First-principles data

formula	space group	case	method	E_f [eV]
Hf2AsP	R3m	neutral Hf vacancy (site 2 of 2), 52-atom cell, from the pure elements	r²SCAN	3.4